Calculated properties

SevenNet-0 (machine-learned potential) run on Y-Fe-Pt compound YFePt4 in P-6m2 finished: c44 = 34.46 GPa, highest Γ-point phonon frequency of the simulation cell = 217.7 cm-1, VRH Poisson's ratio = 0.373, longitudinal wave speed cL in a polycrystal = 3.939 km/s, transverse acoustic velocity vT in polycrystalline form = 1.773 km/s, Debye temperature derived from elastic moduli = 227.9 K
MACE-MPA-0 (machine-learned potential) run on chalcopyrite ZnSiP2 in I-42d finished: c44 = 57.35 GPa
CHGNet 0.3.0 (machine-learned potential) run on WTiAgNaO6 in R3 finished: c44 = 25.89 GPa, highest Γ-point phonon frequency of the simulation cell = 915.1 cm-1, excess enthalpy over a mechanical mixture of R3 Na2TiWO6 and R3 Ag2TiWO6 = -1.821 meV/atom, VRH Poisson's ratio = 0.341, longitudinal wave speed cL in a polycrystal = 4.797 km/s, transverse acoustic velocity vT in polycrystalline form = 2.358 km/s
PET-MAD-S 1.6 (machine-learned potential) run on PbSi2N4 in R3m finished: c44 = 86.82 GPa, highest Γ-point phonon frequency of the simulation cell = 891.5 cm-1
EAM (force field) run on Fe-Pt-Ni compound FePtNi in P3m1 finished: c44 = 44.56 GPa, VRH Poisson's ratio = 0.372, longitudinal wave speed cL in a polycrystal = 4.065 km/s, transverse acoustic velocity vT in polycrystalline form = 1.835 km/s, Debye temperature derived from elastic moduli = 268.2 K
DFT (r2SCAN) run on nickel hafnium oxide (NiHfO3) in R-3 finished: c44 = 79.48 GPa, highest Γ-point phonon frequency of the simulation cell = 675.2 cm-1, largest atomic spin magnetic moment = 1.665 μ_B, VRH Poisson's ratio = 0.317, longitudinal wave speed cL in a polycrystal = 5.794 km/s, transverse acoustic velocity vT in polycrystalline form = 2.998 km/s
PET-MAD-S 1.6 (machine-learned potential) run on MoSi7C8 in R3m finished: c44 = 117.1 GPa, VRH Poisson's ratio = 0.213
PET-OMAD-S (machine-learned potential) run on CuInSSe in R3m finished: c44 = 9.42 GPa, VRH Poisson's ratio = 0.358, longitudinal wave speed cL in a polycrystal = 3.894 km/s, transverse acoustic velocity vT in polycrystalline form = 1.829 km/s, Debye temperature derived from elastic moduli = 218.5 K
SevenNet-0+D3(BJ) (machine-learned potential) run on ordered ZnS0.2Se0.4Te0.4 in R3m finished: c44 = 16.02 GPa
PET-OMAD-S (machine-learned potential) run on titanium tungsten carbide (TiWC) in P3m1 finished: c44 = 80.32 GPa
MACE-MPA-0 (machine-learned potential) run on indium aluminum oxide (InAlO3) in R3c finished: c44 = 84.39 GPa, highest Γ-point phonon frequency of the simulation cell = 649.7 cm-1, VRH Poisson's ratio = 0.269, longitudinal wave speed cL in a polycrystal = 6.954 km/s, transverse acoustic velocity vT in polycrystalline form = 3.909 km/s, Debye temperature derived from elastic moduli = 590.3 K
GFN1-xTB (tight binding) run on ordered In0.2Ga0.8As0.2P0.8 in I-4 finished: c44 = 45.91 GPa, highest Γ-point phonon frequency of the simulation cell = 346.9 cm-1, excess enthalpy over a mechanical mixture of I-4 InGa4As5 and I-4 InGa4P5 = -14.05 meV/atom, VRH Poisson's ratio = 0.282, HV (empirical estimate) = 5.380 GPa, longitudinal wave speed cL in a polycrystal = 5.255 km/s
DFT-PBEsol run on ScAlIn2O6 in R3 finished: c44 = 74.61 GPa, highest Γ-point phonon frequency of the simulation cell = 631.0 cm-1, excess enthalpy over a mechanical mixture of R3 ScIn3O6 and R3 ScAl3O6 = 30.13 meV/atom, VRH Poisson's ratio = 0.317, longitudinal wave speed cL in a polycrystal = 7.015 km/s, transverse acoustic velocity vT in polycrystalline form = 3.634 km/s
DFT-PBEsol run on half-Heusler NiTiSi finished: c44 = 109.1 GPa, VRH Poisson's ratio = 0.254, longitudinal wave speed cL in a polycrystal = 7.559 km/s, transverse acoustic velocity vT in polycrystalline form = 4.340 km/s, Debye temperature derived from elastic moduli = 595.6 K
SevenNet-l3i5 (machine-learned potential) run on titanium niobium carbide (Ti7NbC4) in R3m finished: c44 = 63.86 GPa
DFT (r2SCAN) run on bct Si in I4/mmm finished: c44 = 55.21 GPa